rev-vdW-DF2 gives Ir(100) with adsorbed CN a smallest bond length between C of the adsorbate and Ir of the surface of 2.01 Å, a smallest bond length between N of the adsorbate and Ir of the surface of 2.09 Å and an intra-adsorbate C–N bond length of 1.30 Å.